Computed values

| crystal | symmetry | system | method | remark | result |
|---|---|---|---|---|---|
| orthorhombic GeLa | Pnma, orthorhombic | gallium substituting for germanium (GaGe), 25% Ga | HSE06 | - | mean density of states in a window of roughly ±0.4 eV centred on EF 0.660 states/eV per atom |
| rhombohedral Ca2Rh3Zn | R-3m, rhombohedral | neutral calcium vacancy (VCa), 24-atom cell | BEEF-vdW | - | mean density of states in a window of roughly ±0.4 eV centred on EF 0.986 states/eV per atom |
| monoclinic GeTi5 | C2/m, monoclinic | scandium substituting for titanium (ScTi) (site 1 of 3), 1 in 30 | r2SCAN | - | lattice parameter a 3.965 Å; cell parameter along the b axis 13.04 Å; unit cell dimension c 3.857 Å; mean distance between the dopant and its 12 nearest neighbours 2.915 Å; change in cell volume per atom 1.026 % |
| IrRh2NiAl4 | R-3m | (10-10) surface, 4.8 Å film | r2SCAN+rVV10 | - | mean density of states in a window of roughly ±0.2 eV centred on EF 0.474 states/eV per atom |
| tetragonal Ti4Zn | I4/mmm, tetragonal | neutral titanium vacancy (VTi) (next to 8 Ti and 4 Zn), 25-atom cell | r2SCAN | - | average outward breathing displacement of the defect's nearest neighbours -0.019 Å; maximum host-atom displacement Δr_max 0.136 Å |
| trigonal As2C2HfTa3 | P3m1, trigonal | (11-20) face, 6.6 Å film | r2SCAN+SOC | - | WF 4.20 eV |
| tetragonal AgCu2Y3 | P4/mmm, tetragonal | - | PBEsol | - | minimum optical phonon frequency ω_min at the Γ point (imaginary modes negative) 66.18 cm^-1 |
| triclinic InNi2Sn4Y4 | P-1, triclinic | neutral tin vacancy (VSn) (3-fold site), 33-atom cell, from the pure elements | r2SCAN | - | formation enthalpy 3.03 eV |
| hexagonal Al3CoNi2Zr3 | P-62m, hexagonal | - | LDA | doubtful: it includes the strain energy of another functional's geometry | formation enthalpy -0.64 eV/atom |
| antifluorite CMg2 | - | (111) face, 15.7 Å film | HSE12s | - | theoretical electronic band gap 1.39 eV |
| Sn4GeSSe9 | Cm | sheet, 2 layers | HSE06+D3(BJ) | - | theoretical minimum vertical band gap 1.107 eV |
| Y3PtIn3Sn2 | P-62m | - | MACE-MPA-0 (machine-learned potential) | - | formation enthalpy -0.71 eV/atom |
| triclinic C4HfW3 | P-1, triclinic | niobium substituting for tungsten (NbW) (site 2 of 2), 1 in 12 | SCAN+rVV10 | doubtful: the cells may differ in a second way, such as a distortion that only some of them made, so their differences needn't come from the stated change | mean density of states in a window of roughly ±0.4 eV centred on EF 0.283 states/eV per atom |
| trigonal Hf2S5SeSn | P3m1, trigonal | bromine substituting for selenium (BrSe), 1 in 4 | rev-vdW-DF2 | doubtful | total magnetization of the cell 0.240 μ_B; highest spin magnetic moment among all atomic sites 0.036 μ_B |
| hexagonal Ge3Nb2Zr3 | P63/mcm, hexagonal | neutral zirconium-on-niobium antisite defect (ZrNb), 32-atom cell, from the pure elements | r2SCAN | - | formation enthalpy -0.32 eV |
| orthorhombic GaPd2Y | Pnma, orthorhombic | (110) face, 7.6 Å film | r2SCAN | - | WF 3.94 eV |